Simulation summary

compound  space group  case  method  remark  result
rhombohedral lanthanum aluminate  R3̄c  (Hf_Al–N_O) defect complex, charge 0, C1 symmetry, local vibrational mode: the only one found about its light atoms, an asymmetric Al-N-Hf stretch  r2SCAN  its lab check passed, but had no case like this; the structure changed as it relaxed  harmonic wavenumber 970 cm-1; harmonic wavenumber (¹⁵N in place of ¹⁴N at the defect's N) 946 cm-1
α-alumina  -  (C_Al–Ca_Al) defect complex, charge -3, C1 symmetry, local vibrational mode: the only one found about its light atoms  HSE06 at r2SCAN's lattice  its lab check passed, but had no case like this  harmonic wavenumber 1108 cm-1
amorphous SiO₂ bearing 2.1 O-bound trimethylsilyl (TMS) groups and 2.1 OH per square nanometer  -  band of the bend of OH bonded to Si (mixed with the Si-O stretch of OH bonded to Si; motion of the slab's own bonds; one mode per cell), 1.5 nm² supercell  r2SCAN+rVV10  such values missed their lab check in r2SCAN+rVV10; one small patch, and a learned potential made the glass  harmonic wavenumber 980 cm-1
4H-silicon carbide  P6₃mc  (Mg_Si–Si_C) defect complex, 4H polytype, charge +4, Cs symmetry, local vibrational mode: the 2nd highest of 2 found about its light atoms, mostly of atoms other than the defect's Si, in a phonon gap  PBEsol at r2SCAN's lattice  its lab check passed, but had no case like this; further local modes may be missing  harmonic wavenumber 636 cm-1
fluorinated wurtzite ZnO(0001), with 5.6 bridging F per nm²  -  band of the symmetric Zn-F stretch of F bonded to three Zn (6 modes per cell), 1.1 nm² cell  r2SCAN+rVV10  such values missed their lab check in r2SCAN+rVV10; the slab has an unscreened polarization field; less sure, as it couples to atoms that were held  harmonic wavenumber (intensity-weighted mean) 365 cm-1
Ge(100)-(2×1), with one SH and one H on each dimer, and every SH on the same side of the row  -  band of the antisymmetric C-H stretch of CH3 bonded to Si (6 modes per cell) at the reacting site after the step S-H* + SiMe3(NMe2) → S-SiMe3* + HNMe2, 1.3 nm² cell  PBEsol  the product may have lower forms  harmonic wavenumber (intensity-weighted mean) 3036 cm-1
Ir(111) with no preadsorbed species  -  band of the C-H stretch of CH3 bonded to O (the 2nd highest in wavenumber of 3 such; one mode per cell) at the reacting site before the step OMe* + H* → MeOH (earlier: MeOH dissociates at a bond to H), 1.0 nm² supercell  PBEsol  such values missed their lab check in r2SCAN+rVV10  harmonic wavenumber 2547 cm-1
alpha-beryllium oxide  -  (V_O–Hᵢ) defect complex, charge +1, C3v symmetry, local vibrational mode: the 2nd highest of 2  HSE06 at r2SCAN's lattice  the H fills the vacancy; may lie within the host's longitudinal optical band  harmonic wavenumber 1111 cm-1
Si₀.₅Ge₀.₅(100)-(2×1) with the single dangling bond of every dimer atom passivated by H  -  band of the symmetric N-C stretch of CH3 bonded to N (3 modes per cell) at the reacting site after the step Si-H* + Hf(NMe2)4 → Si-Hf(NMe2)3* + HNMe2, 1.2 nm² supercell  r2SCAN+rVV10  one random arrangement of the alloy; the product may have lower forms  harmonic wavenumber (intensity-weighted mean) 959 cm-1; harmonic wavenumber with D in place of H 831 cm-1
bare Al(111)  -  band of the antisymmetric Al-N stretch of N bonded to two Al and two C (mixed with the skeletal bend at N bonded to two Al and two C; one mode per cell) at the reacting site after the step SiMe3* → SiMe2* + Me* (earlier: SiMe3(NMe2) dissociates at its bond to NMe2), 1.1 nm² cell  PBEsol  such values missed their lab check in r2SCAN+rVV10; the product may have lower forms  harmonic wavenumber 459 cm-1
β-phase Si₃N₄ (0001) surface with areal densities of 6.0 OH/nm² and 6.0 NH/nm²  -  loss peak (mostly the bend of NH bonded to two Si) in the infrared difference spectrum (after less before, reacting groups only, field normal to the surface, 20 cm-1 line width) of the step O-H* + HfCl4 → O-HfCl3* + HCl, 1.5 nm² supercell  r2SCAN+rVV10  such values missed their lab check in r2SCAN+rVV10; the product may have lower forms  harmonic wavenumber 1209 cm-1
bare Mo(110)  -  band of the antisymmetric C-H stretch of CH2 bonded to C and Zn (mixed with the antisymmetric C-H stretch of CH3 bonded to C; one mode per cell) at the reacting site after the step ZnEt2 → ZnEt* + Et*, 1.1 nm² cell  rev-vdW-DF2  such values missed their lab check in r2SCAN+rVV10; the product may have lower forms  harmonic wavenumber 2969 cm-1
bare Rh(111)  -  band of the antisymmetric Rh-O stretch of O bonded to C and three Rh (mixed with the skeletal bend at Rh bonded to O and 9 Rh; the lower in wavenumber of 2 such; one mode per cell) at the reacting site before the step OMe* + H* → MeOH (earlier: MeOH dissociates at a bond to H), 1.0 nm² cell  rev-vdW-DF2  such values missed their lab check in r2SCAN+rVV10  harmonic wavenumber 308 cm-1
ZB gallium arsenide  -  (B_Ga–Hᵢ) defect complex, charge +1, Cs symmetry, local vibrational mode: the 3rd highest of 6  r2SCAN  the structure may be metastable in r2SCAN  harmonic wavenumber 522 cm-1; harmonic wavenumber (64-site cell, one k-point) 512 cm-1; harmonic wavenumber (¹⁰B in place of ¹¹B at the defect's B) 546 cm-1
wurtzite GaN  P63mc  Li on Ga's site next to Sc on Ga's site, charge -2, Cs symmetry, local vibrational mode: the 3rd highest of 9, mostly of atoms other than the defect's Li  PBEsol at r2SCAN's lattice  may lie within the host's longitudinal optical band  harmonic wavenumber 732 cm-1
wurtzite aluminum nitride  P6₃mc  (Sc_Al–Nᵢ) defect complex, charge +1, Cs symmetry, local vibrational mode: the only one, mainly a stretch of N-N  HSE06 at r2SCAN's lattice  -  harmonic wavenumber 1664 cm-1